Simulation summary

monoclinic BiI6Nd (No. 5)
functional: hybrid DFT (HSE06)
remark: 4f levels left out
computed minimum direct band gap: 3.66 eV

monoclinic KNaPaTe3 (No. 11)
functional: r²SCAN+rVV10
computed minimum direct band gap: 0.77 eV
computed Eg (with SOC): 0.61 eV

monoclinic CaCuO7V2 (No. 13)
functional: r²SCAN+U
computed minimum direct band gap: 2.26 eV

triclinic C28H28CoN2O6 (No. 2)
functional: hybrid DFT (HSE06)
computed minimum direct band gap: 2.90 eV

monoclinic CH5ClN6 (No. 14)
functional: hybrid DFT (HSE06)
computed minimum direct band gap: 5.47 eV
computed Eg (with SOC): 5.47 eV

tetragonal F4PdZn (No. 82)
functional: hybrid DFT (HSE06)
computed minimum direct band gap: 3.05 eV
computed Eg (with SOC): 2.58 eV

Ba2InTiS5 (Cmc21)
functional: hybrid DFT (HSE06)
computed minimum direct band gap: 2.41 eV

KSbTeSe (P3m1)
functional: hybrid DFT (HSE06)
computed minimum direct band gap: 1.79 eV
computed Eg (with SOC): 1.07 eV
computed lowest direct bandgap including spin-orbit interaction: 1.59 eV

monoclinic P3Sr (No. 12)
functional: GW (G₀W₀@r²SCAN)
computed minimum direct band gap: 1.17 eV
Z(VBM): 0.76
quasi-particle pole strength at the conduction band bottom: 0.78
computed Eg (with SOC): 1.15 eV
computed lowest direct bandgap including spin-orbit interaction: 1.17 eV

triclinic Cl6NY3 (No. 2)
functional: hybrid DFT (HSE06)
computed minimum direct band gap: 5.05 eV
computed Eg (with SOC): 4.96 eV

Cs2NaNdBr6 (Fm-3m)
functional: hybrid DFT (HSE06)
remark: 4f levels left out
computed minimum direct band gap: 5.30 eV

Ba2AlRuO6 (Fm-3m)
functional: hybrid DFT (HSE06)
computed minimum direct band gap: 2.11 eV

trigonal Br6MgRbRu (No. 149)
functional: hybrid DFT (HSE06)
computed minimum direct band gap: 1.88 eV

rhombohedral CaI8Sr3 (No. 166)
functional: hybrid DFT (HSE06)
computed minimum direct band gap: 4.50 eV
computed Eg (with SOC): 4.22 eV
computed lowest direct bandgap including spin-orbit interaction: 4.22 eV

monoclinic AsCl6HgLi (No. 5)
functional: hybrid DFT (HSE06)
computed minimum direct band gap: 3.45 eV
computed Eg (with SOC): 3.31 eV
computed lowest direct bandgap including spin-orbit interaction: 3.42 eV

monoclinic B2CdO6Pb2 (No. 12)
functional: hybrid DFT (HSE06)
computed minimum direct band gap: 4.01 eV
computed Eg (with SOC): 3.29 eV
computed lowest direct bandgap including spin-orbit interaction: 3.70 eV

monoclinic Cl7CsPb3 (No. 12)
functional: hybrid DFT (HSE06)
computed minimum direct band gap: 4.19 eV
computed Eg (with SOC): 3.49 eV
computed lowest direct bandgap including spin-orbit interaction: 3.60 eV

orthorhombic CsF5Rh (No. 74)
functional: hybrid DFT (HSE06)
computed minimum direct band gap: 2.65 eV

monoclinic As2K2O8Th (No. 14)
functional: DFT (r2SCAN)
computed minimum direct band gap: 5.04 eV
computed Eg (with SOC): 4.98 eV

LiMnGeO4 (Imma)
functional: hybrid DFT (HSE06)
computed minimum direct band gap: 3.10 eV

rhombohedral Ba3KO6Rh (No. 167)
functional: hybrid DFT (HSE06)
computed minimum direct band gap: 1.33 eV

KGdMgSe3 (Cmcm)
functional: hybrid DFT (HSE06)
computed minimum direct band gap: 3.34 eV

Na2LiGaF6 (P21/c)
functional: hybrid DFT (HSE06)
computed minimum direct band gap: 9.00 eV
computed Eg (with SOC): 8.96 eV

rhombohedral Br6LiPb2Tl (No. 146)
functional: r²SCAN+rVV10
computed minimum direct band gap: 3.06 eV
computed Eg (with SOC): 2.13 eV